DFT results

Formula, Space group, Case, Theory, Result
ordered In0.5Ga0.5As, I-42m, "neutral arsenic on the gallium site (site 1 of 2), 32 atoms per supercell", r²SCAN-L, calculated energy gap between occupied and unoccupied states 0.000 eV
(110)-oriented ordered Ta0.5Nb0.5W surface, P4/mmm, slab thickness = 6.8 Å, r²SCAN+SOC, surface formation energy 3.08 J/m²
AuCu, I41/amd, "(001) surface, 12.0 Å film", HSE, calculated E_g 0.00 eV
beta-moly disilicide, P6222, "molybdenum-site rhenium, 1 out of 9", HSE, calculated largest eigenvalue gap in the neighborhood of the Fermi level 0.362 eV; calculated energy gap between occupied and unoccupied states 0.000 eV